First-principles data

hybrid DFT (HSE06) gives NaLuRuH6 (space group F-43m) a calculated smallest direct gap of 4.092 eV.

GW (G0W0 from HSE06) gives triclinic MnSc2S2Se2 (space group P1) a calculated band gap of 3.58 eV.